DFT results

Rb4HCl3 (1 1 0) (space group P4/mmm, #123), 12.9 Å film / PBE0@PBE / computed band gap 4.54 eV